First-principles data

Compound  Space group  System  Theory  Remark  Result  experimental value
monoclinic Mg2Ga2Al3  C2/m, monoclinic  (010) facet, 10.1 Å film  LDA  -  vacuum work function 4.37 eV  -
NiAu  -  (001) film, about 14 Å thick, with Pd for the outermost Au  optB86b-vdW  -  density of electronic states g(E) within roughly 0.2 eV on either side of the Fermi level 1.072 states/eV per atom; spin polarization near E_F -58.56 %; maximum spin magnetic moment on a single atom 0.717 Bohr magnetons  -
hexagonal Y3MnAlS7  P63, hexagonal  -  HSE12  -  net spin magnetic moment per cell 10 Bohr magnetons; maximum spin magnetic moment on a single atom 4.486 Bohr magnetons  -
tetragonal Mg4ZnGa  P4/mmm, tetragonal  (110) facet, 6.9 Å film  PET-OMat-S (machine-learned potential)  -  specific surface energy 0.61 J m⁻²  -
tetragonal Ti3Ru  P4/mmm, tetragonal  (110) facet, 4.3 Å film  WC  -  density of electronic states g(E) within roughly 0.2 eV on either side of the Fermi level 1.337 states/eV per atom  -
Cu5Ge  Cmmm  (100) surface, 7.3 Å film  PBEsol  -  specific surface energy 1.57 J m⁻²  -
tetragonal Mn2Au3Al  P4mm, tetragonal  Pt_Au (next to 4 Al, 1 Au and 5 Mn), 1 in 12  PBEsol  -  substitutional energy -1.05 eV  -
hexagonal HfPo  P63/mmc, hexagonal  (11-20) facet, 3.7 Å film  PBEsol  -  density of electronic states g(E) within roughly 0.4 eV on either side of the Fermi level 1.466 states/eV per atom  -
orthorhombic potassium tantalate (KTaO3)  Amm2, orthorhombic  -  HSE06  -  computed electronic band gap 3.52 eV  KTaO3 (Pm-3m): band gap = 3.5 eV (n-type)
K2HF  R-3m  (10-10) surface, 6.7 Å film  r²SCAN+D4  -  valence band maximum below the vacuum level 2.90 eV  -
orthorhombic RuAl2  Fddd, orthorhombic  Os_Ru, 1 in 8  HSE06  doubtful: it includes the strain energy of another functional's geometry  substitutional energy 0.53 eV  -
tetragonal BaAu2Ga2  I4/mmm, tetragonal  (100) facet, 9.1 Å film  r²SCAN+D3(BJ)-ATM+SOC  -  vacuum work function 3.57 eV  -
Na2CuF4  P21/c  (010) surface, 9.2 Å film  PBEsol  -  computed electronic band gap 1.07 eV  -
hexagonal ZrAuGa  P63mc, hexagonal  (11-20) facet, 4.4 Å film  HSE03  doubtful: it includes the strain energy of another functional's geometry  specific surface energy 1.56 J m⁻²  -
tetragonal Ti5Ru4Ga  P4/mmm, tetragonal  -  PBEsol  -  density of electronic states g(E) within roughly 0.4 eV on either side of the Fermi level 0.587 states/eV per atom  -
stannite copper zinc germanium selenide  I-42m, tetragonal  Al_Cu, 1 in 10  PET-OMAD-S (machine-learned potential)  -  substitutional energy -0.22 eV  -
W5Mo4  C2/m  (100) surface, 14.1 Å film  r²SCAN  -  average nearest-neighbor distance 2.678 Å; film thickness t from the outermost nuclear positions 12.32 Å; min. internuclear distance 2.606 Å  -
triclinic As2OS2  P1, triclinic  -  r²SCAN+D3(BJ)  -  m_e* 0.32 m₀  -
tetragonal NbAu6Ni  P4/mmm, tetragonal  -  MS-B86bl  -  magnetic moment per atom 0.03 μB per atom  -
monoclinic In7GaAl2P6As4  C2, monoclinic  -  r²SCAN+D3(BJ)  -  m_e* 0.08 m₀  -
tetragonal In3Ga2P5  I-4m2, tetragonal  (100) facet, 6.0 Å film  HSE06  -  specific surface energy 0.77 J m⁻²  -
triclinic MgAu8Al2  P-1, triclinic  neutral Mg_i, 33-atom cell, from the pure elements  r²SCAN  -  formation energy E_f -0.44 eV  -
hexagonal Mo3VSe8  P-6m2, hexagonal  neutral Va_Mo (site 1 of 2), 36-atom cell  HSE06  doubtful  net spin magnetic moment per cell 6.778 Bohr magnetons  -
Cd3Zn2S2Te3  R3m  (11-20) surface, 8.5 Å film  r²SCAN  -  electron affinity 3.74 eV  -
wolframite-type scandium tantalate  P2/c, monoclinic  Se_Sc, 1 in 4  LDA  -  net spin magnetic moment per cell 1 Bohr magnetons; maximum spin magnetic moment on a single atom 0.426 Bohr magnetons  -
BaZnOS  Pca21  (100) surface, 6.2 Å film  r²SCAN  -  specific surface energy 0.41 J m⁻²  -
C54 titanium disilicide  Fddd, orthorhombic  Sn_Ti, 1 in 12  HSE06  -  density of electronic states g(E) within roughly 0.4 eV on either side of the Fermi level 0.287 states/eV per atom  -
orthorhombic BaAg2InSn  Imm2, orthorhombic  -  PBEsol  -  volume 26.0 A^3/atom  -
monoclinic BaCoS2O8  C2/m, monoclinic  -  vdW-DF2  -  maximum spin magnetic moment on a single atom 2.637 Bohr magnetons  -
monoclinic Ag3Cu2Al5  Cm, monoclinic  neutral v_Al (next to 4 Ag, 6 Al and 2 Cu), 30-atom cell, from the pure elements  PET-OMAD-S (machine-learned potential)  -  formation energy E_f 0.53 eV  -
tetragonal Co2Pt2NiAl  P4mm, tetragonal  (110) facet, 7.6 Å film  LDA  -  density of electronic states g(E) within roughly 0.2 eV on either side of the Fermi level 1.331 states/eV per atom; maximum spin magnetic moment on a single atom 1.988 Bohr magnetons  -
monoclinic RbTlIn2Cl4  P2/m, monoclinic  -  HSE06  -  G_H 6.44 GPa; Hill Young's modulus E_H 17.22 GPa; highest phonon frequency at q = 0 for the cell used in the calculation 143.1 cm-1; Hill-averaged Poisson ratio 0.338; speed of sound (longitudinal, polycrystalline) 2.582 km s⁻¹; transverse sound velocity v_t of the polycrystalline aggregate 1.277 km s⁻¹  -